First-principles data

BaOsGeO₆ in P3̄1c, trigonal / evGW@r²SCAN / theoretical bandgap 1.63 eV
Rh₂Au in P3̄m1, trigonal / rSCAN / theoretical bandgap 0.00 eV
Cs6RbKHg4P4 in Cm / HSE06 / theoretical bandgap 1.18 eV
CsScZnF₆ in P312, trigonal / MGGAC / theoretical bandgap 6.70 eV